TM gives the Sc-Hf-Ir compound ScHf₂Ir₃ (P4/mmm) a volume per atom of 17 Å³ per atom.
MS-PBEl gives Cs₂GeCl₄Br₂ (I4/mmm) an electron band mass of 0.84 m₀.